Computed values

| formula | space group | method | refractive index at long wavelengths | electronic permittivity | refractive index at 589 nm | birefringence at long wavelengths | birefringence at 589 nm | Abbe number |
|---|---|---|---|---|---|---|---|---|
| trigonal CsNa(NH2)2 | P3_221, #154 | r2SCAN shifted to the HSE06 gap | 1.62 | 2.63 | 1.65 | 0.035 | 0.050 | 25 |
| defect chalcopyrite cadmium thioaluminate | I-4, #82 | r2SCAN shifted to the HSE06 gap | 2.17 | 4.69 | 2.24 | 0.023 | 0.025 | 22 |